Q: What does HSE06 give for orthorhombic Au2KRbSeS [Amm2] ((001) in-plane biaxial strain of +1%, no out-of-plane cell relaxation)?
A: The theoretical smallest valence-to-conduction band gap at the same k-point is 3.089 eV.